First-principles data

Formula	Symmetry	Case	Theory	Result
B2 FeCo	Pm-3m	-	r²SCAN	per-axis rms displacement of Fe atoms from equilibrium at 298 K 0.057 Å; per-axis rms displacement of Co atoms from equilibrium at 298 K 0.056 Å
Ba3SiS5	I4/mcm	-	r2SCAN+rVV10 and r2SCAN	average LO phonon energy 28 meV
X1-lutetium oxyorthosilicate	-	negative charge carriers (e⁻)	HSE06 + SOC	(S²σ/τ)_max at T = 300 K 2.8 ×10¹⁰ W/(m K² s); (S²σ/τ)_max at T = 600 K 7.5 ×10¹⁰ W/(m K² s); (S²σ/τ)_max at T = 900 K 13 ×10¹⁰ W/(m K² s)
LaBiCu2O2Se2	P4mm	-	r²SCAN	highest electromechanical coupling k² in the thickness-shear mode 33.3 %; max. e31,f (clamped film) 2.79 C m⁻²; highest piezoelectric harvester figure of merit 15.4 GPa